Calculated properties

At the SevenNet-l3i5+D3(BJ) (machine-learned potential) level, GaAl6N7 (R3m) (+0.5% biaxial strain in the (0001) plane) shows a volume of 11 Å3/atom. According to GGA-PBEsol, AlCu₇ (No. 166) (biaxially strained by -0.8% in the (112̄0) plane) has an electronic DOS in a window of about ±0.2 eV centered on the Fermi energy of 0.300 states/eV per atom, a strain energy of 1.295 meV/atom and a mean in-plane stress σ∥ (positive = tensile) of -1.982 GPa.